Crystal  Space group  System  Method  Result
InTlBr6  #148  -  DFT (r2SCAN)  G_VRH 12.48 GPa; Young's modulus (Voigt–Reuss–Hill average) 31.80 GPa; second-order elastic constant C11 35.60 GPa; second-order elastic constant C12 12.23 GPa; second-order elastic constant C13 17.81 GPa
MnCoPt6  #99  -  MACE-MPA-0 (machine-learned potential)  G_VRH 88.22 GPa; Young's modulus (Voigt–Reuss–Hill average) 235.6 GPa; maximum zone-centre phonon frequency ω_max of the modelled cell 198.0 cm-1; ν_VRH 0.335; longitudinal sound speed in the polycrystalline material 4.472 km/s; transverse acoustic velocity vT in polycrystalline form 2.226 km/s
TiAl7  #225  -  SevenNet-l3i5 (machine-learned potential)  G_VRH 28.04 GPa; Young's modulus (Voigt–Reuss–Hill average) 76.58 GPa; second-order elastic constant C11 126.5 GPa; second-order elastic constant C12 78.91 GPa; second-order elastic constant C44 31.29 GPa; ν_VRH 0.365
TiMo15  #221  -  PET-OMAD-S (machine-learned potential)  G_VRH 89.04 GPa; Young's modulus (Voigt–Reuss–Hill average) 238.6 GPa; second-order elastic constant C11 411.4 GPa; second-order elastic constant C12 165.9 GPa; second-order elastic constant C44 71.67 GPa; ν_VRH 0.340
Co3CuNi4  Cm  -  EAM (force field)  G_VRH 74.77 GPa; Young's modulus (Voigt–Reuss–Hill average) 196.2 GPa; ν_VRH 0.312; longitudinal sound speed in the polycrystalline material 5.547 km/s; transverse acoustic velocity vT in polycrystalline form 2.901 km/s; Debye temperature (elastic) 433.1 K
Co4Pd5In  #123  -  MACE-MPA-0 (machine-learned potential)  G_VRH 69.27 GPa; Young's modulus (Voigt–Reuss–Hill average) 182.2 GPa; second-order elastic constant C11 258.0 GPa; second-order elastic constant C12 81.34 GPa; second-order elastic constant C13 141.6 GPa; second-order elastic constant C33 239.9 GPa
Ga7N2P5  #119  -  PET-OMat-S (machine-learned potential)  G_VRH 58.69 GPa; Young's modulus (Voigt–Reuss–Hill average) 144.6 GPa; second-order elastic constant C11 183.9 GPa; second-order elastic constant C12 28.06 GPa; second-order elastic constant C13 61.29 GPa; second-order elastic constant C33 141.2 GPa
Sr4Pd3Sn  #25  -  PET-OMat-S (machine-learned potential)  G_VRH 13.97 GPa; Young's modulus (Voigt–Reuss–Hill average) 36.59 GPa; ν_VRH 0.310; longitudinal sound speed in the polycrystalline material 3.056 km/s; transverse acoustic velocity vT in polycrystalline form 1.604 km/s; Debye temperature (elastic) 171.6 K
magnesium thiogallate  #160  -  SevenNet-0 (machine-learned potential)  G_VRH 18.28 GPa; Young's modulus (Voigt–Reuss–Hill average) 50.50 GPa; second-order elastic constant C11 112.8 GPa; second-order elastic constant C12 61.23 GPa; second-order elastic constant C13 44.65 GPa; second-order elastic constant C33 111.8 GPa
Se2Br  #12  on the lattice of Se2Cl  rev-vdW-DF2  G_VRH 14.99 GPa; Young's modulus (Voigt–Reuss–Hill average) 39.78 GPa; ν_VRH 0.327
Cs2NaCoC6N6  #225  -  PET-OMat-S (machine-learned potential)  G_VRH 8.86 GPa; Young's modulus (Voigt–Reuss–Hill average) 23.42 GPa; second-order elastic constant C11 46.17 GPa; second-order elastic constant C12 9.81 GPa; second-order elastic constant C44 5.23 GPa; ν_VRH 0.322
GdCoIn5  #123  -  PET-OMat-S (machine-learned potential)  G_VRH 38.58 GPa; Young's modulus (Voigt–Reuss–Hill average) 96.69 GPa; second-order elastic constant C11 116.1 GPa; second-order elastic constant C12 32.06 GPa; second-order elastic constant C13 43.43 GPa; second-order elastic constant C33 118.4 GPa